{"formula": "chalcopyrite CaGeN2(110)/monoclinic LuTaO4(010)", "xc": "r2SCAN+rVV10", "work of separation per unit area [J m⁻²]": 1.29, "minimum interfacial distance [Å]": 2.15, "interfacial dipole [eV]": -1.01}
{"formula": "P42/m PdS(100) on I-42d AgInSe2(101)", "xc": "r2SCAN+rVV10", "work of separation per unit area [J m⁻²]": 0.750, "minimum interfacial distance [Å]": 2.31, "interfacial dipole [eV]": 0.00107}
{"formula": "hexagonal Cd(0001)/tetragonal AgGaS2(103)", "xc": "r2SCAN+rVV10", "remark": "this method failed a lab check: work of separation", "work of separation per unit area [J m⁻²]": 0.756}
{"formula": "hexagonal TaSi2(0001)/TiSi2(010) [Fddd], fit 2", "xc": "r2SCAN+rVV10", "work of separation per unit area [J m⁻²]": 4.32, "minimum interfacial distance [Å]": 2.30, "work function difference (film minus the substrate) [eV]": -0.248}
{"formula": "body-centered cubic Li(111)/tetragonal CuAl2(110)", "xc": "r2SCAN+rVV10", "work of separation per unit area [J m⁻²]": 2.10, "minimum interfacial distance [Å]": 2.53, "work function difference (film minus the substrate) [eV]": -1.55}
{"formula": "P63/mmc Mg(0001) on I4/mmm NbGa3(001)", "xc": "r2SCAN+rVV10", "work of separation per unit area [J m⁻²]": 2.02, "minimum interfacial distance [Å]": 2.73, "work function difference (film minus the substrate) [eV]": -0.577}
{"formula": "cubic Mo3Si(111)/hexagonal InN(10-10)", "xc": "r2SCAN+rVV10", "remark": "this method failed a lab check: work of separation", "work of separation per unit area [J m⁻²]": 3.50}
{"formula": "orthorhombic AlGaN2(100) [wurtzite (11-20)]/tetragonal Si3Ge(112) [diamond structure (110)]", "xc": "r2SCAN+rVV10", "work of separation per unit area [J m⁻²]": 2.36, "minimum interfacial distance [Å]": 1.78, "interfacial dipole [eV]": -0.565}
{"formula": "rhombohedral CuAlO2(11-20)/TiO2(100) [P42/mnm]", "xc": "r2SCAN+rVV10", "work of separation per unit area [J m⁻²]": 1.35, "minimum interfacial distance [Å]": 1.74, "interfacial dipole [eV]": -1.22}
{"formula": "Mo(110) on a polar orthorhombic hafnia-structured ZrO2(210) substrate", "xc": "r2SCAN+rVV10", "remark": "this method failed a lab check: a work of adhesion's change between two substrates", "interface separation energy [J m⁻²]": 1.72, "work of adhesion (limited to the metal's work of cohesion) [J m⁻²]": 1.72, "angle of contact [deg]": 119}
{"formula": "cubic GaAs(110)/hexagonal WSe2(0001)", "xc": "r2SCAN+rVV10", "work of separation per unit area [J m⁻²]": 0.253, "minimum interfacial distance [Å]": 3.50, "interfacial dipole [eV]": 0.0210}
{"formula": "cubic Laves phase YRh2(110)/hexagonal WC(10-10)", "xc": "r2SCAN+rVV10", "work of separation per unit area [J m⁻²]": 4.06, "minimum interfacial distance [Å]": 1.99, "work function difference (film minus the substrate) [eV]": -1.22}
{"formula": "B1 MgO(100)/orthorhombic SnS(100)", "xc": "r2SCAN+rVV10", "work of separation per unit area [J m⁻²]": 0.441, "minimum interfacial distance [Å]": 3.04, "interfacial dipole [eV]": -0.255}
{"formula": "P-6m2 WN(0001) on P6/mmm YCo5(0001)", "xc": "r2SCAN+rVV10", "work of separation per unit area [J m⁻²]": 6.55, "minimum interfacial distance [Å]": 2.59, "work function difference (film minus the substrate) [eV]": 0.784}
{"formula": "tetragonal Ba3In2O6(001)/cubic CdTe(100)", "xc": "r2SCAN+rVV10", "work of separation per unit area [J m⁻²]": 0.583, "minimum interfacial distance [Å]": 2.19, "interfacial dipole [eV]": -1.89}
{"formula": "Fm-3m ZrC(100) on P4/nmm AgLaOS(001)", "xc": "r2SCAN+rVV10", "remark": "this method failed a lab check: work of separation", "work of separation per unit area [J m⁻²]": 1.46}
{"formula": "P4/mmm TiAlN2(001) [rock salt (100)] on Fddd TiSi2(111)", "xc": "r2SCAN+rVV10", "work of separation per unit area [J m⁻²]": 1.90, "minimum interfacial distance [Å]": 1.93, "work function difference (film minus the substrate) [eV]": -2.92}
{"formula": "cubic PbTiO3(100)/hexagonal WSe2(0001)", "xc": "r2SCAN+rVV10", "work of separation per unit area [J m⁻²]": 0.505, "minimum interfacial distance [Å]": 2.94}
{"formula": "mullite-type Bi2Al4O9(010)/monoclinic Ga2O3(100)", "xc": "r2SCAN+rVV10", "work of separation per unit area [J m⁻²]": 0.347, "minimum interfacial distance [Å]": 2.08, "interfacial dipole [eV]": -0.947}
{"formula": "hexagonal Mg(0001)/cubic perovskite RbCaF3(100), fit 2", "xc": "r2SCAN+rVV10", "remark": "this method failed a lab check: work of separation", "work of separation per unit area [J m⁻²]": 0.425}
{"formula": "cubic ZnSe(110)/rhombohedral B(11-20)", "xc": "r2SCAN+rVV10", "work of separation per unit area [J m⁻²]": 1.13, "minimum interfacial distance [Å]": 1.98, "interfacial dipole [eV]": 0.883}
{"formula": "3C-Ag(111)/tetragonal BaCu2O2(100)", "xc": "r2SCAN+rVV10", "remark": "this method failed a lab check: work of separation", "work of separation per unit area [J m⁻²]": 1.05}
{"formula": "tetragonal Pt2Si(100)/cubic GaSb(100)", "xc": "r2SCAN+rVV10", "remark": "this method failed a lab check: work of separation", "work of separation per unit area [J m⁻²]": 1.73}
{"formula": "Pnma GeSe(100) on Fm-3m PbSe(110), fit 3", "xc": "r2SCAN+rVV10", "work of separation per unit area [J m⁻²]": 0.474, "minimum interfacial distance [Å]": 2.96, "interfacial dipole [eV]": 0.193}
{"formula": "F-43m CdS(110) on C2/m Ga4GeO8(001)", "xc": "r2SCAN+rVV10", "work of separation per unit area [J m⁻²]": 0.442, "minimum interfacial distance [Å]": 2.37, "interfacial dipole [eV]": -0.149}
{"formula": "trigonal Ti6O(0001)/rhombohedral SrSn2As2(0001)", "xc": "r2SCAN+rVV10", "work of separation per unit area [J m⁻²]": 1.83, "minimum interfacial distance [Å]": 2.57, "work function difference (film minus the substrate) [eV]": 1.15}
{"formula": "chalcopyrite AgInTe2(110)/cubic Si(110)", "xc": "r2SCAN+rVV10", "work of separation per unit area [J m⁻²]": 1.39, "minimum interfacial distance [Å]": 2.42, "interfacial dipole [eV]": -0.488}
{"formula": "zircon-type HfSiO4(100)/tetragonal TlSe(110)", "xc": "r2SCAN+rVV10", "work of separation per unit area [J m⁻²]": 0.381, "minimum interfacial distance [Å]": 2.68, "interfacial dipole [eV]": 0.292}
{"formula": "stack of two Ni2BiTe2 monolayers", "xc": "r2SCAN+rVV10", "remark": "this method failed a lab check: work of separation", "separation energy per unit area [J m⁻²]": 0.455}
{"formula": "cubic Ir(111)/hexagonal ZrB2(0001)", "xc": "r2SCAN+rVV10", "work of separation per unit area [J m⁻²]": 6.13, "minimum interfacial distance [Å]": 2.60, "work function difference (film minus the substrate) [eV]": 0.892}
{"formula": "Pnma NiSi(001) on Pmc21 ScAlN2(010) [wurtzite (10-10)]", "xc": "r2SCAN+rVV10", "remark": "this method failed a lab check: work of separation", "work of separation per unit area [J m⁻²]": 3.79}
{"formula": "orthorhombic CaSO4(010)/orthorhombic Ag2BaSnS4(001)", "xc": "r2SCAN+rVV10", "work of separation per unit area [J m⁻²]": 0.565, "minimum interfacial distance [Å]": 2.75, "interfacial dipole [eV]": -0.0918}